r2SCAN+D3(BJ) gives Te<sub>Cu</sub> in wurtzite-stannite CdCu<sub>2</sub>SiSe<sub>4</sub> (1 of 8 replaced) a net spin moment of the cell of 1 μB and a largest spin moment on one atom of 0.282 μB. DFT (PBEsol) predicts that Al<sub>Sn</sub> (site 2 of 4) in a sheet of Sn<sub>4</sub>HfSSe<sub>9</sub> (dopant: Al, 12.5%) (remark: doubtful) has a net spin moment of the cell of 0.331 μB and a largest spin moment on one atom of 0.058 μB. r2SCAN+rVV10 gives Ge<sub>N</sub> in rhombohedral beta-CuCNS (1 of 13 replaced) a net spin moment of the cell of 1 μB and a largest spin moment on one atom of 0.114 μB. DFT (r2SCAN) predicts that C<sub>H</sub> in a sheet of LuHCl (1 of 8 replaced) has a net spin moment of the cell of 1 μB and a largest spin moment on one atom of 0.193 μB. r2SCAN+D3(BJ) gives V substituting for Zr in ZrNb3O6 (space group R-3) (1 in 4) (remark: doubtful: the moment doesn't fit the electron count, so bands are partly filled on this k-mesh) a net spin moment of the cell of 1.222 μB and a largest spin moment on one atom of 1.509 μB. DFT (PBEsol) predicts that a neutral O vacancy (site 1 of 4) in FePO4 (space group P-1) (36-atom cell) has a net spin moment of the cell of 0.000 μB and a largest spin moment on one atom of 3.786 μB. MN15-L predicts that Ge substituting for Bi in Na2TaBiO6 (space group R3) (1 in 4) (remark: doubtful) has a net spin moment of the cell of 0.333 μB and a largest spin moment on one atom of 0.040 μB. DFT-LDA predicts that N<sub>Se</sub> (site 4 of 7) in Sn<sub>3</sub>TiSSe<sub>7</sub> (space group P3m1) (1 of 28 replaced) (remark: doubtful: the moment doesn't fit the electron count, so bands are partly filled on this k-mesh) has a net spin moment of the cell of 0.883 μB and a largest spin moment on one atom of 0.425 μB. DFT (r2SCAN) predicts that neutral V<sub>Zn</sub> (site 5 of 5) in ordered Cd<sub>0.375</sub>Zn<sub>0.625</sub>Se (space group Pmm2) (32-atom supercell) (remark: doubtful: the moment doesn't fit the electron count, so bands are partly filled on this k-mesh) has a net spin moment of the cell of 1.037 μB and a largest spin moment on one atom of 0.215 μB. hybrid DFT (HSE06) predicts that P substituting for Cu (4-fold site) in Cu4O3 (space group I41/amd) (1 in 16) has a net spin moment of the cell of 4 μB and a largest spin moment on one atom of 0.682 μB. r2SCAN+rVV10 gives a neutral In-on-Mn antisite (site 1 of 2) in InMn2GaO6 (space group R3) (40-atom cell) a net spin moment of the cell of 28 μB and a largest spin moment on one atom of 4.059 μB. PBEsol+SOC predicts that O<sub>Cl</sub> (site 1 of 2) in Bi<sub>2</sub>STeCl<sub>2</sub> (space group P3m1) (1 of 8 replaced) (remark: doubtful: the moment doesn't fit the electron count, so bands are partly filled on this k-mesh) has a net spin moment of the cell of 0.582 μB, a largest spin moment on one atom of 0.200 μB and a largest orbital moment on one atom, in size of 0.016 μB. DD-r2SCANH predicts that C<sub>N</sub> in KDP-type H<sub>6</sub>AsNO<sub>4</sub> (1 of 4 replaced) has a net spin moment of the cell of 1 μB. r2SCAN+D3(BJ)-ATM predicts that Cl<sub>Se</sub> (3-fold site) in As<sub>2</sub>SSe<sub>2</sub> (space group C2/m) (1 of 12 replaced) has a net spin moment of the cell of 1 μB and a largest spin moment on one atom of 0.173 μB. r2SCAN+D4 predicts that a neutral Al interstitial in CdAl2S3Se (space group P1) (35-atom cell) has a net spin moment of the cell of 1 μB and a largest spin moment on one atom of 0.240 μB. r2SCAN+rVV10 predicts that Bi substituting for Se (site 4 of 4) in InGaSe2 (space group P3m1) (1 in 16) (remark: doubtful: the moment doesn't fit the electron count, so bands are partly filled on this k-mesh) has a net spin moment of the cell of 0.778 μB and a largest spin moment on one atom of 0.265 μB. DFT (PBEsol) gives Ti<sub>Al</sub> in ordered Ga<sub>0.5</sub>Al<sub>0.5</sub>Sb (space group I-42d) (1 of 10 replaced) a net spin moment of the cell of 1 μB and a largest spin moment on one atom of 0.804 μB. TASK gives a neutral Ga vacancy (site 2 of 2) in InGaN2 (space group Amm2) (32-atom cell) a net spin moment of the cell of 3 μB and a largest spin moment on one atom of 0.652 μB. DFT-LDA predicts that a neutral Ge vacancy (site 1 of 4) in SiGe (space group R3) (48-atom cell) (remark: doubtful) has a net spin moment of the cell of 0.000 μB and a largest spin moment on one atom of 0.000 μB. DFT (PBEsol) predicts that In<sub>Ge</sub> in La<sub>2</sub>GeMoO<sub>8</sub> (space group I-4) (1 of 5 replaced) has a net spin moment of the cell of 1 μB and a largest spin moment on one atom of 0.105 μB. DFT (r2SCAN) gives Y<sub>Sr</sub> in SrO<sub>2</sub> (space group Cmcm) (1 of 12 replaced) a net spin moment of the cell of 1 μB and a largest spin moment on one atom of 0.492 μB. DFT (r2SCAN) predicts that neutral Tl<sub>i</sub> in TlCsBr<sub>2</sub> (space group R-3m) (28-atom supercell) has a net spin moment of the cell of 1 μB and a largest spin moment on one atom of 0.178 μB. mBJ gives Nb<sub>Mg</sub> in post-perovskite MgGeO<sub>3</sub> (1 of 6 replaced) (remark: doubtful: the moment doesn't fit the electron count, so bands are partly filled on this k-mesh) a net spin moment of the cell of 2.028 μB and a largest spin moment on one atom of 1.845 μB. DFT (PBEsol) predicts that neutral Mg<sub>Ga</sub> (site 1 of 2) in HfGa<sub>2</sub>MgO<sub>6</sub> (space group R3) (40-atom supercell) has a net spin moment of the cell of 0.999 μB and a largest spin moment on one atom of 0.094 μB. TM predicts that Zr<sub>V</sub> in alpha-V<sub>2</sub>Zn<sub>3</sub>O<sub>8</sub> (1 of 4 replaced) (remark: doubtful: the moment doesn't fit the electron count, so bands are partly filled on this k-mesh) has a net spin moment of the cell of 0.535 μB and a largest spin moment on one atom of 0.071 μB. r2SCAN+rVV10 gives neutral V<sub>Mn</sub> (4-fold site) in Mn<sub>2</sub>Sr<sub>2</sub>BaSi<sub>4</sub>O<sub>14</sub> (space group C2) (46-atom supercell) a net spin moment of the cell of 9 μB and a largest spin moment on one atom of 3.373 μB. r2SCAN+rVV10 predicts that neutral F<sub>i</sub> in ZnHgMg<sub>2</sub>S<sub>4</sub> (space group P3m1) (32-atom supercell) (remark: doubtful: the moment doesn't fit the electron count, so bands are partly filled on this k-mesh) has a net spin moment of the cell of 0.556 μB and a largest spin moment on one atom of 0.091 μB. SCAN predicts that a neutral Se vacancy in HfH2Se2 (space group P-1) (35-atom cell) (remark: doubtful) has a net spin moment of the cell of 0.333 μB and a largest spin moment on one atom of 0.042 μB. MS1 gives Si<sub>Se</sub> in B3 BeSe (1 of 27 replaced) a net spin moment of the cell of 1.997 μB and a largest spin moment on one atom of 0.378 μB. hybrid DFT (HSE06) gives neutral V<sub>Zn</sub> (site 4 of 8) in Zn<sub>8</sub>S<sub>3</sub>Se<sub>3</sub>Te<sub>2</sub> (space group P3m1) (48-atom supercell) (remark: doubtful) a net spin moment of the cell of 0.000 μB. DFT-LDA predicts that a neutral Ti vacancy (site 3 of 3) in H2Ti6O13 (space group C2/m) (42-atom cell) has a net spin moment of the cell of 0.001 μB and a largest spin moment on one atom of 0.001 μB. DFT (r2SCAN) gives Ni<sub>5</sub>LiCs<sub>4</sub>S<sub>8</sub> (space group P1) (intermediate defect pair) (remark: doubtful: the moment doesn't fit the electron count, so bands are partly filled on this k-mesh) a net spin moment of the cell of 1.757 μB and a largest spin moment on one atom of 0.268 μB.